Simulation summary

monoclinic SiHI (space group P2₁/m, #11), temperature: 300, carriers: holes, doping: 19 / DFT (r2SCAN) / AMSET hole mobility along the second-best axis at 300 K: 8 cm²/Vs / relative contribution of polar optical phonons to hole scattering in the pure crystal at 300 K: 93 % / μ_h (p = 10¹⁹ cm⁻³, 300 K, AMSET): 24 cm²/Vs / AMSET-predicted p-type electrical conductivity at a carrier density of 10¹⁹ cm⁻³ and T = 300 K: 38 S/cm / deformation potential constant for holes: 2.2 eV / electronic dielectric constant supplied to AMSET: 4.1
rhombohedral Rb₂Sn₂O₃ (space group R3̄m, #166) / DFT (r2SCAN) / AMSET hole mobility along the second-best axis at 300 K: 76 cm²/Vs / relative contribution of polar optical phonons to hole scattering in the pure crystal at 300 K: 100 % / AMSET-predicted p-type electrical conductivity at a carrier density of 10¹⁹ cm⁻³ and T = 300 K: 171 S/cm / μ_h (p = 10¹⁹ cm⁻³, 300 K, AMSET): 107 cm²/Vs